formula & case & method & remark & C_Q(²H) [MHz] & asymmetry parameter η of the electric field gradient tensor \\
\hline
non-crystalline InGaZnO$_4$ formed by cooling at 3 kelvin per picosecond & H atom (neighbours Ga at 1.66 Å (which has 3 O), In at 2.04 Å (4 O); nearest O at 2.69 and 2.80 Å) at an O vacancy holding two H (charge +2; as one H on metal and a hydroxyl; the missing O was bonded to 1 In, 1 Ga and 1 Zn; nearest metals In at 2.0 Å, Ga at 2.0 Å, Zn at 2.5 Å, Zn at 2.9 Å and Ga at 2.9 Å) & r2SCAN & such values missed their lab check, which had only other elements; a learned potential made the glass & 0.078 & 0.04 \\